InGaZnO₄ quenched into the amorphous state at 270 K ps⁻¹, O atom (bonded to 2 In, 1 Ga and 1 Zn at 1.89 to 2.28 Å), quenched, defect-free, sample ID 5 by DFT (r2SCAN) (remark: such values missed their lab check; a learned potential made the glass) → electric quadrupole coupling constant C_Q of the O-17 nucleus -1.46 MHz, quadrupolar asymmetry parameter ηQ 0.45